DFT results

According to r2SCAN meta-GGA, Zr4Cr2Ge5 [Ibam] has a N(E_F) of 0.49 per eV per atom. According to r2SCAN meta-GGA, YMg2Sn2 [P4/mmm] has a N(E_F) of 0.35 per eV per atom. At the r2SCAN meta-GGA level, Ba2CaBiO5 (barium calcium bismuth oxide) [Cmc2_1] shows a N(E_F) of 0.10 per eV per atom. According to r2SCAN meta-GGA, GdCoSi2 (gadolinium cobalt silicide) [Cmcm] has a N(E_F) of 0.42 per eV per atom. According to r2SCAN meta-GGA, ordered VW0.5Mo1.5 [Cmmm] has a N(E_F) of 0.48 per eV per atom. At the r2SCAN meta-GGA level, ZrFe6Ge4 (zirconium iron germanide) [R-3m] shows a N(E_F) of 0.35 per eV per atom. At the r2SCAN meta-GGA level, MgPdIr2O6 (magnesium palladium iridium oxide) [Cmmm] shows a N(E_F) of 0.41 per eV per atom. At the r2SCAN meta-GGA level, AgSeS [P2/m] shows a N(E_F) of 0.44 per eV per atom. According to r2SCAN meta-GGA, ZrFe6Sn6 intermetallic [P6/mmm] has a N(E_F) of 0.23 per eV per atom. According to r2SCAN+U, CaCr4O8 (calcium chromium oxide) [R-3m] has a N(E_F) of 0.32 per eV per atom. According to r2SCAN meta-GGA, Fe3Pd4Cu intermetallic [P4/mmm] has a N(E_F) of 0.59 per eV per atom. At the r2SCAN meta-GGA level, Ca3Pt2Zn2As4 (calcium platinum zinc arsenide) [P-3m1] shows a N(E_F) of 0.30 per eV per atom. At the r2SCAN meta-GGA level, YbIn2P2 (ytterbium indium phosphide) [R-3m] shows a N(E_F) of 0.064 per eV per atom. According to r2SCAN meta-GGA, TiSb2 (titanium antimonide) [Pnma] has a N(E_F) of 0.22 per eV per atom. At the r2SCAN meta-GGA level, MgIr2Al2 [P4/mbm] shows a N(E_F) of 0.25 per eV per atom. At the r2SCAN meta-GGA level, V2RhGa intermetallic [I4/mmm] shows a N(E_F) of 0.38 per eV per atom.